Computed values

HSE06-D3(BJ)//r2SCAN+rVV10 gives the reaction H* + H* → H2(g) (recombinative desorption) at two bonded surface atoms (Ga-H and Bi-H) on otherwise bare GaAs(110) (periodic surface cell, 1.35 nm²) (remark: not checked against measurements) a reaction energy (to the separated products) of -0.42 eV, a reaction energy (to the adsorbed products, before desorption) of -0.54 eV and a desorption energy of the gaseous product of 0.11 eV.

rev-vdW-DF2 gives the reaction Ni(CH2CHCH2)(Cp)* → Ni(Cp)* + CH2CHCH2* on Al-terminated Ni2Al3(10-11) (remark: this method puts whole depositions too far uphill) a reaction energy (each species adsorbed separately) of -3.51 eV.

rev-vdW-DF2 gives the reaction MoO(acac)2(OH)* → MoO(acac)2* + OH* on Mo(111) (acac: acetylacetonate) (remark: this method puts whole depositions too far uphill; close to its periodic image, so may depend on the cell's size) a reaction energy (each species adsorbed separately) of 0.09 eV.

rev-vdW-DF2 on r2SCAN+rVV10 geometries predicts that the reaction B-O + H2S → B-SH + H-O of one molecule with one B-O bond in borophosphosilicate glass with three B and two P to 14 Si (modelled as Si28B6P4O75) (at one 1.38 Å bond picked as typical, with the attacked B bonded to 3 O, and the leaving O to 1 B and 1 P at an angle of 142° to the bond) (remark: the same calculation in r2SCAN+rVV10 missed its lab check on reaction energies; the glass is a bond-switching model) has a reaction energy (from the free gas and the empty glass, negative if favourable) of 0.90 eV.

rev-vdW-DF2 gives the reaction RuCl(CO)* → RuCl* + CO* on Al/Ru-terminated RuAl(110) (remark: this method puts whole depositions too far uphill) a reaction energy (each species adsorbed separately) of -0.28 eV.

RPBE//rev-vdW-DF2 predicts that adsorbed HCOOH splitting into adsorbed HCO and OH on Ru(0001) predosed with 1.3 (Cp) per nm² (cell cross-section 1.59 nm^2) (remark: not checked against measurements; an adsorbed state may be short-lived) has a reaction energy (each species adsorbed separately) of -0.22 eV.

rev-vdW-DF2 gives the reaction Ir(Cp)* + O* → Ir* + cyclo[CH(O)CHCHCHCH]* on Ir(100) (remark: this method puts whole depositions too far uphill) a reaction energy (each species adsorbed separately) of 0.61 eV.

rev-vdW-DF2//r2SCAN+rVV10 gives the ligand transfer F* + TiBr4 → Br* + TiFBr3, which hands Br to a top Zn atom (originally bonded to 4 F and 1 O) on fluorinated w-ZnO(10-10) (11.9 F/nm²) (1.34 nm^2 surface supercell) (remark: not checked against measurements; the surface is metastable, as it has a lower form) a reaction energy (from the separated reactants to the separated products) of -0.87 eV, a reaction energy (from the separated reactants to the adsorbed products, before desorption) of -1.28 eV and a desorption energy of the gaseous product of 0.42 eV.

optB88-vdW//rev-vdW-DF2 predicts that the reaction CH2C(O)O* + O* → CHC(O)O* + OH* on Rh(100) (remark: not checked against measurements) has a reaction energy (each species adsorbed separately) of 0.16 eV.

rev-vdW-DF2 on r2SCAN+rVV10 geometries predicts that the reaction Si-OH + CH3OH → Si-OCH3 + H2O of one molecule with one Si-OH bond in OH-containing amorphous SiO2 (OH/Si molar ratio 1/6, cell composition Si36O75H6) (at one 1.61 Å bond selected for a low transition-state energy, attacked Si coordinated by 4 O, leaving O by 1 H and 1 Si, Si–O–H angle 121°) (remark: the same calculation in r2SCAN+rVV10 missed its lab check on reaction energies; the glass is a bond-switching model; includes a lasting rearrangement of the glass) has a reaction energy (from the free gas and the empty glass, with the by-product removed to the gas, negative if favourable) of 0.35 eV.

r2SCAN+rVV10 gives the reaction Y-O + NH3 → Y-NH2 + H-O of one molecule with one Y-O bond in glassy Y2Si2O7 (one typical site: 2.3 Å bond, attacked Y with 7 O neighbors, leaving O with 4 Y neighbors, angles to the bond 98°, 105° and 125°) (remark: this method missed its lab check on reaction energies; a learned potential made the glass; other bonds change too; the search is unsure in glasses with a metal; the attacked bond doesn't fully break) a reaction energy (from the free gas and the empty glass, negative if favourable) of 0.81 eV.

optB88-vdW//rev-vdW-DF2 gives *HfI4 + *H → *HfI3 + *HI over Si-terminated HfSi(210) (cell axes b < c < a) (remark: this method puts whole depositions too far uphill) a reaction energy (each species adsorbed separately) of 1.39 eV.

r2SCAN+rVV10 predicts that the etch step (*Ge)(*GeH)2GeCl + Cl2(g) → (*GeH)2GeCl2 + *GeCl (Cl2 breaking the Ge-Ge back bond) on Ge(110) with one H on each top Ge atom (1.36 nm^2 surface supercell) (remark: not checked against measurements) has a reaction energy (from the separated reactants to the product) of -2.19 eV.

r2SCAN on r2SCAN+rVV10 geometries gives the reaction Si-Si + H2S → Si-SH + H-Si of one molecule with one Si-Si bond in hydrogenated amorphous silicon, with 10% H (modelled as H12Si108) (mean over 3 typical bonds) (remark: the same calculation in r2SCAN+rVV10 missed its lab check on reaction energies; a learned potential made the glass; some cells of the glass have a lower form; many such bonds gave no path; at some sites the attacked bond doesn't fully break) a reaction energy (from the free gas and the empty glass, negative if favourable) of 1.28 eV.

RPBE//rev-vdW-DF2 gives Pt(CH3)2(CO)2* + H* -> Pt(CH3)(CO)2* + CH4* on Pt (111) (remark: this method puts whole depositions too far uphill; a ligand is bound by another atom than usual) a reaction energy (each species adsorbed separately) of -0.38 eV.

r2SCAN+rVV10//rev-vdW-DF2 gives the reaction NiCl2* → NiCl* + Cl* on Al/Ni-terminated NiAl(110) precovered with 7.5 CH3 per nm² (0.94 nm² cell) (remark: this method puts whole depositions too far uphill; the layer rearranges into a higher form than its reference, and a lower one may exist; the layer rearranges into a lower form than its reference; an adsorbed state may be short-lived; the layer has a lower arrangement that the search missed) a reaction energy (each species adsorbed separately) of -1.10 eV.